Simulation summary

r2SCAN meta-GGA run on cubic GaP, Cd–O complex (Cd_Ga–O_P), C3v-symmetric defect, net charge 0 finished: mean O–Ga distance over 3 neighbors of the defect O atom in a 64-site cell with one k-point = 2.071 Å, net spin magnetic moment = 0 μ_B
HSE06 at r2SCAN's lattice run on hexagonal GaN, O–Sn complex (O_N–Sn_Ga), q = 0, point group Cs finished: average distance between the defect O atom and 3 neighboring Ga atoms = 1.900 Å